| compound | case | theory | remark | result |
|---|---|---|---|---|
| Ru(0001), with a quarter layer of O in hcp hollows (2×2) | band of the Al-C stretch of CH3 bonded to Al and Ru (mixed with the symmetric Ru-O stretch of O bonded to Al and three Ru; Al-C stretch of CH3 bonded to Al; the lower in wavenumber of 2 such; one mode per cell) at the reacting site after the step AlMe3 → AlMe2* + Me*, 1.0 nm² cell | r²SCAN+rVV10 | the product may have lower forms | average interatomic distance in the bonds that stretch 1.989 Å; bond-projected interatomic force constant in Cartesian coordinates 8.8 eV/Å²; portion of the band attributable to the stated motion 28 % |
| β-Si3N4(0001) covered with NH2 (6.0 nm⁻²) and NH (6.0 nm⁻²) | band of the symmetric N-H stretch of weakly hydrogen-bonded NH2 bonded to Hf and Si (one mode per cell) at the reacting site after the step N-H* + HfBr4 → N-HfBr3* + HBr, 1.5 nm² cell | r²SCAN+rVV10 | the product may have lower forms | average interatomic distance in the bonds that stretch 1.016 Å; bond-projected interatomic force constant in Cartesian coordinates 39.8 eV/Å²; length of the H···Br or H···N hydrogen bond 2.33 Å |
| zinc-blende ZnS(110) with 1 ML of H2S (one per surface Zn), one-third dissociated into SH and H | band of the S-H stretch of SH bonded to Zn (one mode per cell) at the reacting site before the step S-H* + HfCl4 → S-HfCl3* + HCl, 1.2 nm² cell | DFT (PBEsol) | - | average interatomic distance in the bonds that stretch 1.358 Å |
| a-SiO2 with 4.1 surface OH sites per nm² | band of the Si-O stretch of OH bonded to Si (mixed with the motion of the slab's own bonds; the lower in wavenumber of 2 such; 4 modes per cell) at the reacting site before the step O-H* + Si(nPr)(OMe)3 → O-Si(OMe)3* + C3H8, 1.5 nm² cell | rev-vdW-DF2 | one small patch, and a learned potential made the glass | average interatomic distance in the bonds that stretch 1.635 Å |
| Ge(100)-(2×1), with one H on each dimer atom | band of the symmetric N-C stretch of CH3 bonded to N (3 modes per cell) at the reacting site after the step Ge-H* + Hf(NMe2)4 → Ge-Hf(NMe2)3* + HNMe2, 1.3 nm² cell | rev-vdW-DF2 | the product may have lower forms | average interatomic distance in the bonds that stretch 1.455 Å |
| bare Cu(111) | band of the C-C stretch of CH bonded to two C (mixed with the C-C stretch of CH bonded to two C and Cu; bend of CH bonded to two C and Cu; one mode per cell) at the reacting site after the step RuCp2 → Ru(C5H5)* + C5H5*, 0.9 nm² cell | DFT (PBEsol) | the product may have lower forms | average interatomic distance in the bonds that stretch 1.429 Å |
| bare Rh(111) | band of the C-C stretch of CH bonded to two C and Rh (mixed with the bend of CH bonded to two C and Rh; the higher in wavenumber of 2 such; 2 modes per cell) at the reacting site before the step C5H5* + H* → CpH (earlier: CpH dissociates at a bond to H), 1.0 nm² cell | DFT (PBEsol) | - | average interatomic distance in the bonds that stretch 1.462 Å |
| uncovered (111) face of aluminum | band of the antisymmetric Al-O stretch of O bonded to three Al (mixed with the Al-O stretch of O bonded to Al and Mo; the higher in wavenumber of 2 such; one mode per cell) at the reacting site after the step MoO2Cl2 → MoOCl2* + O*, 1.1 nm² cell | rev-vdW-DF2 | the product may have lower forms | average interatomic distance in the bonds that stretch 1.844 Å |
| hydroxylated α-Al2O3(0001), with 15.3 bridging OH per nm² | band of the Ru-C stretch of CH bonded to two C and Ru (mixed with the skeletal bend at CH bonded to two C and Ru; the lower in wavenumber of 2 such; one mode per cell) at the reacting site after the step Ru(chd)(CO)3 → Ru(chd)(CO)2* + CO (chd = 1,3-cyclohexadiene), 1.4 nm² cell | r²SCAN+rVV10 | the product may have lower forms | average interatomic distance in the bonds that stretch 2.205 Å; bond-projected interatomic force constant in Cartesian coordinates 6.2 eV/Å²; portion of the band attributable to the stated motion 55 % |
| H-terminated diamond(111) (one H per surface C atom) | band of the symmetric N-C stretch of CH3 bonded to N (mixed with the motion of the slab's own bonds; 4 modes per cell) at the reacting site after the step C-H* + Hf(NMe2)4 → C-Hf(NMe2)3* + HNMe2, 0.9 nm² cell | r²SCAN+rVV10 | the product may have lower forms | average interatomic distance in the bonds that stretch 1.450 Å; bond-projected interatomic force constant in Cartesian coordinates 20.0 eV/Å² |
| H/Si(110) (H-capped everywhere but the reacting site) | band of the symmetric Ge-H stretch of GeH3 bonded to Si (mixed with the symmetric Ge-H stretch of GeH3 bonded to Ge; one mode per cell) at the reacting site after the step Ge2H6(g) → GeH3* + GeH3* (at two bonded surface atoms (bare Si and bare Ge)), 1.3 nm² cell | r²SCAN+rVV10 | the product may have lower forms | average interatomic distance in the bonds that stretch 1.533 Å; bond-projected interatomic force constant in Cartesian coordinates 15.4 eV/Å²; portion of the band attributable to the stated motion 76 % |
| bare GaN(10-10) | band of the symmetric C-H stretch of CH3 bonded to Si (the lower in wavenumber of 2 such; one mode per cell) at the reacting site after the step SiMe3(NMe2) → SiMe3* + NMe2*, 1.0 nm² cell | rev-vdW-DF2 | the product may have lower forms | average interatomic distance in the bonds that stretch 1.108 Å |
| uncovered (111) face of iridium | band of the symmetric Mo-F stretch of F bonded to Ir and Mo (mixed with the Ir-Mo stretch of Mo bonded to five F and Ir; skeletal bend at Mo bonded to five F and Ir; the lower in wavenumber of 2 such; one mode per cell) at the reacting site after the step MoF6 → MoF5* + F*, 1.0 nm² cell | r²SCAN+rVV10 | the product may have lower forms | average interatomic distance in the bonds that stretch 2.142 Å; bond-projected interatomic force constant in Cartesian coordinates 1.8 eV/Å²; portion of the band attributable to the stated motion 40 % |
| hydroxylated monoclinic HfO2(-111), with 2.3 terminal OH and 2.3 bridging OH per nm² | band of the C-H stretch of CH bonded to two C and Ru (5 modes per cell) at the reacting site after the step O-H* + RuCp2 → O-Ru(C5H5)* + CpH, 1.3 nm² cell | DFT (PBEsol) | the product may have lower forms | average interatomic distance in the bonds that stretch 1.093 Å |
| (2×1)-O on W(110), 0.5 ML, threefold hollow adsorption | band of the W-O stretch of O bonded to Hf and three W (mixed with the Hf-O stretch of O bonded to Hf and three W; Hf-O stretch of O bonded to Hf and two W; the highest in wavenumber of 3 such; one mode per cell) at the reacting site after the step HfCl4 → HfCl3* + Cl*, 1.1 nm² cell | rev-vdW-DF2 | the product may have lower forms | average interatomic distance in the bonds that stretch 2.124 Å |
| amorphous InGaZnO4 with 6.9 OH per nm² | band of the Ga-F stretch of F bonded to Ga and W (mixed with the W-O stretch of OH bonded to Ga and W; one mode per cell) at the reacting site before the step O-WF5* + H2O → O-WF4(OH)* + HF (earlier: WF6 binds at O-H and loses F as HF), 1.2 nm² cell | r²SCAN+rVV10 | one small patch, and a learned potential made the glass | average interatomic distance in the bonds that stretch 1.948 Å; bond-projected interatomic force constant in Cartesian coordinates 6.1 eV/Å²; portion of the band attributable to the stated motion 45 % |